First-principles data

orthorhombic Zn6Mg6Sc (Immm) by r²SCAN => absorption cross section per unit volume of a small sphere in water from 400 to 700 nm 8.4 μm²/μm³, absorption cross section per unit volume of a small sphere in water from 700 to 1350 nm 2.8 μm²/μm³
rhombohedral Rh4MgCu2S8 (R-3m) by r²SCAN => linear pressure coefficient of Eg -0.6 meV/GPa, calculated band-gap deformation potential dE_g/d ln V 0.07 eV, calculated hydrostatic deformation potential of the lowest direct gap (dE/d ln V) 0.31 eV, bulk modulus −V(∂P/∂V) 114 GPa
Fe3NiSb12 (R-3) by r²SCAN => Fe 3d contribution to N(EF) in states per eV per Fe atom 0.27, Ni 3d contribution to N(EF) in states per eV per Ni atom 0.019, Sb 5s contribution to N(EF) in states per eV per Sb atom 0.002, Sb 5p contribution to N(EF) in states per eV per Sb atom 0.044
orthorhombic Bi2PdBa (Cmmm) by r2SCAN+rVV10 => mean atomic volume 30.6 Å³/atom